Calculated properties

| Compound | Symmetry | System | Method | Remark | Result |
|---|---|---|---|---|---|
| 4H-SiC | - | H<sub>i</sub>-V<sub>Si</sub> complex, 4H polytype, charge -3, Cs symmetry, local vibrational mode: the highest of 3 found about its light atoms, mainly a stretch of C-H | DFT-r2SCAN | further local modes may be missing | share of the mode's kinetic energy (on the defect's H) 0.93; share of the mode's kinetic energy (on a C 1.10 Å from the defect's H) 0.07; angle of the motion from the c axis (for the defect's H) 71 degrees |
| GaN | - | Sn<sub>Ga</sub>-Li<sub>Ga</sub> complex, charge 0, C1 symmetry, local vibrational mode: the 4th highest of 5, in a phonon gap | DFT-r2SCAN | - | share of the mode's kinetic energy (on a nearby Sn) 0.03; share of the mode's kinetic energy (on an N 1.97 Å from the defect's Li) 0.03; angle of the motion from the c axis (for the defect's Li) 17 degrees |
| beta-Si3N4 | P63/m | C on Si's site next to C on Si's site, charge -4, C1 but nearly Cs symmetry, local vibrational mode: the 4th highest of 5 found about its light atoms, mostly of atoms other than the defect's C and C, in a phonon gap | DFT-r2SCAN | the structure may be metastable in r2SCAN; further local modes may be missing | share of the mode's kinetic energy (on a nearby Si, the 2nd highest in share of 3 such) 0.02; share of the mode's kinetic energy (on a nearby Si, the 3rd highest in share of 3 such) 0.02 |
| quartz (SiO<sub>2</sub>) | P3<sub>2</sub>21, No. 154 | C<sub>O</sub>-B<sub>Si</sub> complex, charge +1, C1 symmetry, local vibrational mode: the highest of 4, mainly a stretch of O-C | DFT-r2SCAN | - | share of the mode's kinetic energy (on the defect's C) 0.52; share of the mode's kinetic energy (on an O 1.28 Å from the defect's C) 0.38; share of the mode's kinetic energy (on the defect's B) 0.06; share of the mode's kinetic energy (on an O 1.33 Å from the defect's B) 0.03; angle of the motion from the c axis (for the defect's C) 49 degrees |